Simulation summary

Q: What does r2SCAN+rVV10 give for the Mo(100) surface carrying 10.1 adsorbed nitrogen atoms per nm², with no termination before adsorption (0.79 nm² slab cell) (remark: a rebuilt layer, which a real surface needn't reach; r2SCAN+rVV10's magnetism here may be an artefact; this method missed its lab check on level shifts)?
A: The work function Φ is 3.66 eV and the ΔΦ relative to the unmodified surface is -0.49 eV.

Q: What does rev-vdW-DF2 give for single Zr atom on freestanding pristine monolayer 1H-TaS2 (adatom binding site, substrate supercell of 48 atoms)?
A: The Φ (atom side) is 4.99 eV.

Task: estimate the rev-vdW-DF2 result for an adlayer of dmpd on Ru(0001) (1.02 nm² cell, dmpd: 2,4-dimethylpentadienyl).
Answer: work function at a coverage of 1.0 per nm² 4.07 eV, mean atoms-in-molecules (Bader) net charge per adsorbate at 1.0 per square nanometre -0.61 e, work function at a coverage of 2.0 per nm² 3.45 eV, mean atoms-in-molecules (Bader) net charge per adsorbate at 2.0 per square nanometre -0.72 e, work function at a coverage of 2.9 per nm² 2.98 eV and mean atoms-in-molecules (Bader) net charge per adsorbate at 2.9 per square nanometre -0.74 e

Task: estimate the PBEsol on rescaled r2SCAN geometries result for a freestanding nanowire (growth direction [100], diameter 0.64 nm) of cubic Rh (rhodium metal) (space group Fm-3m, cubic) (9 atoms per unit cell) (remark: this method missed its lab check on elements' work functions).
Answer: work function 4.60 eV

Task: estimate the r²SCAN result for a free-standing (111) slab, 1.15 nm thick, of cubic Al (aluminum) (space group Fm-3m, cubic) (slab of 5 atomic layers, ordered Cl adlayer (7.3 atoms/nm²) on the top surface) (remark: this method missed its lab check on elements' work functions).
Answer: electron work function W, mean of the top and bottom sides 4.27 eV

Task: estimate the rev-vdW-DF2 result for SiH3 on Ni-terminated delta-Ni2Si(100), cell setting b < a < c (slab cell with a surface area of 1.05 nm²).
Answer: work function at a coverage of 7.6 per nm² 5.16 eV and mean atoms-in-molecules (Bader) net charge per adsorbate at 7.6 per square nanometre 0.20 e

Task: estimate the RPBE on rescaled r2SCAN geometries result for a freestanding nanowire (growth direction [100], diameter 0.83 nm) of cubic Al1 Ir1 (space group Pm-3m, cubic) (wire stoichiometry Al6Ir6, 12 atoms in the 1D unit cell) (remark: this method missed its lab check on elements' work functions).
Answer: work function 4.38 eV

Task: estimate the RPBE on rescaled r2SCAN geometries result for a free-standing (001) slab, 0.63 nm thick, of orthorhombic IrSi (iridium monosilicide) (space group Pnma, orthorhombic) (8 atomic planes, both surfaces ending in Si 0.89 Å above the adjacent Ir plane as cut) (remark: this method missed its lab check on elements' work functions).
Answer: work function 4.81 eV

Task: estimate the rev-vdW-DF2 result for NH adlayer on the Si-terminated NiSi2 (111) facet (slab cell with a surface area of 1.15 nm²) (remark: the surface itself rearranges; at best metastable in rev-vdW-DF2).
Answer: work function at a coverage of 9.5 per nm² 3.77 eV, mean atoms-in-molecules (Bader) net charge per adsorbate at 9.5 per square nanometre -1.41 e, work function at a coverage of 13.0 per nm² 4.31 eV and mean atoms-in-molecules (Bader) net charge per adsorbate at 13.0 per square nanometre -1.37 e

Task: estimate the r2SCAN+rVV10 result for a fully strained (unrelaxed in-plane) epitaxial Co layer on Os(0001) (3-layer film).
Answer: work function Φ 4.37 eV, d_min(first layer–Os_sub) 2.58 Å, Bader charge q per atom, first atomic layer 0.11 e, absolute Hirshfeld spin moment per atom of the top layer 2.03 μB and top-layer ε_d relative to E_F -1.87 eV

Q: What does RPBE on rescaled r2SCAN geometries give for a freestanding nanowire (growth direction [100], diameter 0.8 nm) of tetragonal CuAl2 (copper dialuminide) (space group I4/mcm, tetragonal) (wire stoichiometry Al14Cu7, 21 atoms in the 1D unit cell) (remark: this method missed its lab check on elements' work functions)?
A: The work function is 4.08 eV.

Q: What does rev-vdW-DF2 give for Cu(111) with a 1,5-cyclooctadiene adlayer (0.9 nm² cell, cod: 1,5-cyclooctadiene) (remark: at best metastable in rev-vdW-DF2)?
A: The work function at a coverage of 3.3 per nm² is 3.68 eV and the mean atoms-in-molecules (Bader) net charge per adsorbate at 3.3 per square nanometre is -0.09 e.

Q: What does r2SCAN+rVV10 give for pseudomorphic Zr/TiN(100) with a clean substrate surface (3-layer film)?
A: The work function Φ is 4.06 eV, the d_min(first layer–N_sub) is 2.22 Å, the absolute Hirshfeld spin moment per atom of the top layer is 0.44 μB and the top-layer ε_d relative to E_F is 1.57 eV.

Task: estimate the r2SCAN+rVV10 result for pseudomorphic Al on bare ZrN(100) (3 monolayers).
Answer: work function Φ 4.42 eV, d_min(first layer–N_sub) 1.97 Å, Bader charge q per atom, first atomic layer 0.29 e and absolute Hirshfeld spin moment per atom of the top layer 0.00 μB

Task: estimate the r2SCAN+rVV10 result for initially bare NiSi(010), in the setting Pnma, whose b is the shortest axis, after adsorbing 7.1 H per nm² (1.13 nm² cell) (remark: a rebuilt layer, which a real surface needn't reach; the starting surface has a lower form).
Answer: work function Φ 4.95 eV and ΔΦ relative to the unmodified surface 0.16 eV

Q: What does rev-vdW-DF2 give for C5H5 adsorbed on the Al/Rh-terminated RhAl(110) surface (slab cell with a surface area of 1.77 nm²)?
A: The work function at a coverage of 4.0 per nm² is 4.09 eV and the mean atoms-in-molecules (Bader) net charge per adsorbate at 4.0 per square nanometre is -0.50 e.